Crystal  Symmetry  System  Method  Remark  Result
hexagonal WC (tungsten monocarbide)  P-6m2  La_W  RPBE on r²SCAN geometries  not checked against measurements; may not be converged with the cell's size  defect formation energy of dissolved La, chemical potentials fixed by bulk La and bulk W 6.82 eV
trigonal V2N (divanadium nitride)  P-31m  B bound to the V vacancy, B next to 1 N, including the vacancy's formation, B taken from B2H6 with release of H2, removed V referred to the pure element  RPBE on rescaled r²SCAN geometries  not checked against measurements  E_sol (no ZPE) 2.98 eV; energy of dissolution (r2SCAN ZPVE included) 2.66 eV
hexagonal Pd2Si (dipalladium silicide)  P-62m  Hf_Si, the lowest of the inequivalent sites, rich limits set by the pure elements or spontaneous vacancies, ignoring other compounds  optB86b-vdW on r²SCAN geometries  not checked against measurements  dissolution energy of Hf from bulk Hf (Pd-rich) -1.73 eV; dissolution energy of Hf from bulk Hf (Si-rich) 0.29 eV
SnO2 in non-crystalline form  -  one Kr atom, at one cell's lowest site, centred 1.86 Å from the nearest atom of the undisturbed glass, closest contact Kr to O 2.63 Å  rev-vdW-DF2 on r²SCAN+rVV10 geometries  not checked against measurements; a learned potential made the glass  insertion energy (from the gas phase, negative when bound) 3.19 eV
cubic Rh (elemental rhodium)  Fm-3m  Os_Rh  optB86b-vdW on r²SCAN geometries  not checked against measurements  solution energy of Os relative to bulk Os 0.04 eV
tetragonal CuAl2 (copper dialuminide)  I4/mcm  vanadium-for-copper substitution, rich limits set by the pure elements or spontaneous vacancies, ignoring other compounds  DFT (r2SCAN)  not checked against measurements  dissolution energy of V from bulk V (Cu-rich) 1.12 eV; dissolution energy of V from bulk V (Al-rich) 0.64 eV
NiSi2  Fm-3m  La on Si's site  DFT (r2SCAN)  not checked against measurements  defect formation energy of dissolved La, chemical potentials fixed by bulk La and bulk Si 3.20 eV
hexagonal HfB2 (hafnium diboride)  P6/mmm  Mn_B, rich limits set by the pure elements or spontaneous vacancies, ignoring other compounds  RPBE on r²SCAN geometries  not checked against measurements; may not be converged with the cell's size  dissolution energy of Mn from bulk Mn (Hf-rich) 3.35 eV; dissolution energy of Mn from bulk Mn (B-rich) 4.82 eV
cubic RuSi (ruthenium monosilicide)  Pm-3m  Cu_Si  DFT (r2SCAN)  not checked against measurements; may not be converged with the cell's size  defect formation energy of dissolved Cu, chemical potentials fixed by bulk Cu and bulk Si 0.60 eV
trigonal Ni2Al3  P-3m1  P bound to the Ni vacancy, P next to 8 Al and 3 Ni, including the vacancy's formation, P taken from P2 gas, removed Ni referred to the pure element  RPBE on rescaled r²SCAN geometries  not checked against measurements  E_sol (no ZPE) 1.31 eV; energy of dissolution (r2SCAN ZPVE included) 1.32 eV
cubic ZrC (zirconium(IV) carbide)  Fm-3m  F bound to the C vacancy, F next to 6 Zr, including the vacancy's formation, F taken from HF with release of H2, removed C referred to the pure element  r²SCAN+rVV10 on rescaled r²SCAN geometries  not checked against measurements  E_sol (no ZPE) -1.24 eV; energy of dissolution (r2SCAN ZPVE included) -1.31 eV
hexagonal Ti5Si3 (pentatitanium trisilicide)  P6_3/mcm  Ga_i  optB86b-vdW on r²SCAN geometries  not checked against measurements; it pushes an atom of Si off its site  solution energy of Ga relative to bulk Ga 0.37 eV
Ti2AlN  P63/mmc  C trapped at a vacancy of N, C next to 6 Ti, including the vacancy's formation, C taken from CH4 with release of H2, removed N referred to the pure element  RPBE on rescaled r²SCAN geometries  not checked against measurements  E_sol (no ZPE) 2.63 eV; energy of dissolution (r2SCAN ZPVE included) 2.10 eV
orthorhombic Mo2C (molybdenum hemicarbide)  Pbcn  O_i, most stable site, O taken from H2O with release of H2  PBEsol on rescaled r²SCAN geometries  not checked against measurements; the lowest interstitial has a host atom off its site, which may take a high barrier to reach; in the undisturbed crystal it would dissolve less, bind to vacancies more strongly and perhaps move faster  E_sol (no ZPE) 2.26 eV; energy of dissolution (r2SCAN ZPVE included) 2.07 eV
amorphous TiN with one added Zr atom  -  relaxed from the largest voids, mean over sites  RPBE on r²SCAN geometries  not checked against measurements; a learned potential made the glass; an estimate, as the glass settled further at some sites  solution energy referenced to bulk Zr -0.90 eV
cubic Mo3Si (trimolybdenum silicide)  Pm-3n  Cr_Si, rich limits set by the pure elements or spontaneous vacancies, ignoring other compounds  RPBE on r²SCAN geometries  not checked against measurements  dissolution energy of Cr from bulk Cr (Mo-rich) 0.64 eV; dissolution energy of Cr from bulk Cr (Si-rich) 1.87 eV
TiSi2O6 in non-crystalline form  -  one Ar atom, at one cell's lowest site, centred 3.23 Å from the nearest atom of the undisturbed glass, closest contact Ar to O 3.25 Å  r²SCAN on r²SCAN+rVV10 geometries  not checked against measurements; a learned potential made the glass  insertion energy (from the gas phase, negative when bound) -0.07 eV
tetragonal TiAl3 (titanium trialuminide)  I4/mmm  Br bound to the Ti vacancy, Br next to 3 Ti and 9 Al, one Al atom moved from its own site to a site of Ti, including the vacancy's formation, Br taken from HBr with release of H2, removed Ti referred to the pure element  PBEsol on rescaled r²SCAN geometries  not checked against measurements  E_sol (no ZPE) 3.65 eV; energy of dissolution (r2SCAN ZPVE included) 3.65 eV
orthorhombic TiSi2 (titanium disilicide)  Cmcm  S bound to the Si vacancy, the lowest of the inequivalent Si sites, S next to 8 Si and 4 Ti, including the vacancy's formation, S taken from H2S with release of H2, removed Si referred to the pure element  PBEsol on rescaled r²SCAN geometries  not checked against measurements  E_sol (no ZPE) 1.04 eV; energy of dissolution (r2SCAN ZPVE included) 0.95 eV
HfN  Fm-3m  In on Hf's site  RPBE on r²SCAN geometries  not checked against measurements  defect formation energy of dissolved In, chemical potentials fixed by bulk In and bulk Hf 5.08 eV
tetragonal Ti2N (dititanium nitride)  P4_2/mnm  I_i, most stable site, I next to 8 Ti and 3 N, host Ti/N displaced off the lattice sites, I taken from I2 gas  RPBE on rescaled r²SCAN geometries  not checked against measurements; the lowest interstitial has a host atom off its site, which may take a high barrier to reach; in the undisturbed crystal it would dissolve less, bind to vacancies more strongly and perhaps move faster; the small cell strains the interstitial, raising its energy  E_sol (no ZPE) 6.96 eV; energy of dissolution (r2SCAN ZPVE included) 6.99 eV
tetragonal NbAl3 (niobium trialuminide)  I4/mmm  Sn_Nb, rich limits set by the pure elements or spontaneous vacancies, ignoring other compounds  DFT (r2SCAN)  not checked against measurements  dissolution energy of Sn from bulk Sn (Nb-rich) 5.02 eV; dissolution energy of Sn from bulk Sn (Al-rich) 3.10 eV
trigonal Ta2C (ditantalum carbide)  P-3m1  Sn_Ta  DFT (r2SCAN)  not checked against measurements  defect formation energy of dissolved Sn, chemical potentials fixed by bulk Sn and bulk Ta 3.38 eV
Nb4N3  I4/mmm  Si on N's site, the lowest of the inequivalent sites  optB86b-vdW on r²SCAN geometries  not checked against measurements  heat of solution of silicon (references: bulk Si, N2) 5.43 eV